non-crystalline Zr0.61La0.24Si0.15O1.88 | r2SCAN+rVV10 (remark: a learned potential made the glass) | density: 5.164 g/cm³ | Young's modulus: 104 GPa | mean coordination of the cations: 6.17 | mean bond length: 2.184 Å | formation energy: -3.59 eV/atom
amorphous La64Zr36 oxide | r2SCAN+rVV10 (remark: a learned potential made the glass) | density: 5.994 g/cm³ | Young's modulus: 96.2 GPa | mean coordination of the cations: 6.60 | mean bond length: 2.361 Å | formation energy: -3.71 eV/atom
a-Co6Ni73Zr21 | DFT (r2SCAN) (remark: a learned potential made the glass) | density: 8.495 g/cm³ | mean coordination: 12.1 | mean bond length: 2.613 Å | formation energy: -0.212 eV/atom
non-crystalline Hf0.5Y0.39Si0.11OxNy (N/(N+O) = 0.13) | r2SCAN+rVV10 (remark: a learned potential made the glass) | density: 7.216 g/cm³ | Young's modulus: 137 GPa | mean coordination of the cations: 6.06 | mean bond length: 2.167 Å | formation energy: -3.43 eV/atom
non-crystalline Si0.74P0.19Ge0.07O2.095 | r2SCAN+rVV10 (remark: a learned potential made the glass) | density: 2.351 g/cm³ | Young's modulus: 57.9 GPa | mean coordination of the cations: 4.05 | mean bond length: 1.620 Å | formation energy: -2.73 eV/atom
non-crystalline In0.92Sn0.08O1.54 | r2SCAN+rVV10 (remark: a learned potential made the glass) | density: 6.911 g/cm³ | Young's modulus: 118 GPa | mean coordination of the cations: 5.64 | mean bond length: 2.158 Å | formation energy: -1.78 eV/atom
a-Co74P18Ta8 | DFT (r2SCAN) (remark: a learned potential made the glass) | density: 9.321 g/cm³ | mean coordination: 12.2 | mean bond length: 2.522 Å | formation energy: -0.131 eV/atom
amorphous Sb40Ge27Te33 | r2SCAN+rVV10 (remark: a learned potential made the glass) | density: 5.828 g/cm³ | Young's modulus: 31.4 GPa | mean coordination: 3.06 | mean bond length: 2.769 Å | formation energy: 0.0873 eV/atom